Simulation summary

When B2 MnNi is calculated with PBEsol+DMFT, the long-time d-shell moment in the paramagnet (maximum over sites) is 3.639 μB and the maximum equal-time d-shell moment is 3.771 μB.
When Ni6Pd (No. 166) is calculated with MEAM (force field), the volume is 11.6 A^3/atom.
We ran hybrid DFT (HSE06) on NdO2 (C2/m) (remark: doubtful) and found that its theoretical band-gap energy is 4.70 eV.
We ran hybrid DFT (HSE06) on Zn3GaAlN4 (Cc) and found that its E_form is -0.33 eV atom⁻¹.
We ran hybrid DFT (HSE06) on indium incorporated on the mercury sublattice in HgCdMg2Te4 (No. 156) (1 in 4) (remark: doubtful: the k-mesh, or the interpolation on it, may be too coarse) and found that its theoretical largest eigenvalue gap in the neighborhood of the Fermi level is 1.137 eV.
When a sheet of ZrSe2Cl2 (C2/m) (2 layers) is calculated with DFT (LDA), the theoretical band-gap energy is 1.23 eV.
We ran DFT-PBEsol on a neutral Si vacancy (site 2 of 3) in La2Pt3AgSi4 (P-4m2) (40-atom cell, from the pure elements) and found that its formation energy is 2.21 eV.
When a neutral nitrogen interstitial in Ag3Sc2 (No. 139) (25-atom cell, Sc-rich) is calculated with DFT (LDA) (remark: doubtful: it includes the strain energy of another functional's geometry), the formation energy is -2.77 eV.